SCAN+rVV10 predicts that a neutral vacant Ti site in a sheet of ordered Zr₀.₂₅Ti₀.₇₅Se₂ (supercell of 36 atoms) (remark: doubtful: the moment doesn't fit the electron count, so bands are partly filled on this k-mesh) has a theoretical gap between the highest occupied and lowest unoccupied levels of 0.000 eV. GGA-PBEsol gives Si substituting for Sb (site 3 of 3) in In2AsSb [Pm] (1 in 6) a theoretical gap between the highest occupied and lowest unoccupied levels of 0.000 eV. HSE gives Ag at the Hg position in HgSe [#136] (substitution level 1/16) a theoretical gap between the highest occupied and lowest unoccupied levels of 0.000 eV. HSE predicts that N at the S position (site 2 of 3) in KCeSiS₄ [#11] (12.5% N doping) has a theoretical gap between the highest occupied and lowest unoccupied levels of 2.003 eV, a net spin magnetisation per cell of 1 Bohr magnetons and a largest local magnetic moment (spin contribution) of 0.976 Bohr magnetons. rev-vdW-DF2 gives Si at the N position (site 1 of 5) in Ga₂Al₂BN₅ [#44] (20% Si doping) a theoretical gap between the highest occupied and lowest unoccupied levels of 0.000 eV. LDA gives a neutral vacant Al site in ordered In₀.₅Al₀.₅As₀.₂₅Sb₀.₇₅ [#115] (supercell of 32 atoms) a theoretical gap between the highest occupied and lowest unoccupied levels of 0.000 eV. DD-r²SCANH predicts that Si substituting for N in H6NC2OCl [P21/m] (1 in 4) has a theoretical gap between the highest occupied and lowest unoccupied levels of 4.921 eV, a net spin magnetisation per cell of 1 Bohr magnetons and a largest local magnetic moment (spin contribution) of 0.268 Bohr magnetons. WC predicts that a neutral Ti-on-Al antisite in TiTcPtAl [F-43m] (32-atom cell) has a theoretical gap between the highest occupied and lowest unoccupied levels of 0.000 eV. GGA-PBEsol gives a neutral vacant Sn site in SnGe₁₀Si [#156] (supercell of 48 atoms) a theoretical gap between the highest occupied and lowest unoccupied levels of 0.000 eV. HSE gives a neutral Ga vacancy (site 1 of 4) in InGa4N5 [Cm] (30-atom cell) a theoretical gap between the highest occupied and lowest unoccupied levels of 0.568 eV, a net spin magnetisation per cell of 3 Bohr magnetons and a largest local magnetic moment (spin contribution) of 0.639 Bohr magnetons. BEEF-vdW gives Na at the Al position in C54 RuAl₂ (substitution level 1/32) a theoretical gap between the highest occupied and lowest unoccupied levels of 0.000 eV. r²SCAN+rVV10 predicts that Nb substituting for Ga in TlSe-type InGaTe2 [I4/mcm] (1 in 8) (remark: doubtful: the moment doesn't fit the electron count, so bands are partly filled on this k-mesh) has a theoretical gap between the highest occupied and lowest unoccupied levels of 0.000 eV. HSE gives a neutral Cl self-interstitial in RbGeVCl₆ [#149] (supercell of 27 atoms) a theoretical gap between the highest occupied and lowest unoccupied levels of 1.305 eV, a net spin magnetisation per cell of 5 Bohr magnetons and a largest local magnetic moment (spin contribution) of 1.777 Bohr magnetons. HSE predicts that Ge at the Ga position (site 4 of 4) in CdGa₄Bi₄S [#8] (substitution level 1/12) has a theoretical gap between the highest occupied and lowest unoccupied levels of 0.000 eV. GGA-PBEsol predicts that CdSnAsSb [I212121] has a theoretical gap between the highest occupied and lowest unoccupied levels of 0.000 eV. r²SCAN predicts that Al₅NAs₃Sb [#8] has a theoretical gap between the highest occupied and lowest unoccupied levels of 0.000 eV. B1WC predicts that Ru at the Ge position in GeS₂ [#137] (substitution level 1/8) (remark: doubtful: the moment doesn't fit the electron count, so bands are partly filled on this k-mesh) has a theoretical gap between the highest occupied and lowest unoccupied levels of 0.000 eV, a net spin magnetisation per cell of 1 Bohr magnetons and a largest local magnetic moment (spin contribution) of 0.515 Bohr magnetons. GGA-PBEsol gives P substituting for As (site 3 of 3) in In4GaAs3Sb2 [R3m] (1 in 12) a theoretical gap between the highest occupied and lowest unoccupied levels of 0.000 eV. LDA predicts that a neutral In antisite on the Sb site (next to 1 Al and 3 In) in ordered In₀.₆Al₀.₄As₀.₂Sb₀.₈ [#5] (supercell of 30 atoms) has a theoretical gap between the highest occupied and lowest unoccupied levels of 0.000 eV. GGA-PBEsol gives Au at the Mg position in antifluorite Mg₂Ge (substitution level 1/16) (remark: doubtful: the moment doesn't fit the electron count, so bands are partly filled on this k-mesh) a theoretical gap between the highest occupied and lowest unoccupied levels of 0.000 eV. r²SCAN0 gives CsVMo₂O₈ [#147] a theoretical gap between the highest occupied and lowest unoccupied levels of 2.731 eV and a largest local magnetic moment (spin contribution) of 1.813 Bohr magnetons. GGA-PBEsol gives Cl at the O position in CaOF [#12] (substitution level 1/8) a theoretical gap between the highest occupied and lowest unoccupied levels of 1.049 eV. LDA predicts that a neutral Sn interstitial in Pb4SnS4Se [C2/m] (30-atom cell) has a theoretical gap between the highest occupied and lowest unoccupied levels of 0.000 eV. M06-2X predicts that Se at the Cl position in elpasolite Cs₂NaUCl₆ (16.7% Se doping) has a theoretical gap between the highest occupied and lowest unoccupied levels of 5.314 eV, a net spin magnetisation per cell of 2 Bohr magnetons and a largest local magnetic moment (spin contribution) of 2.055 Bohr magnetons.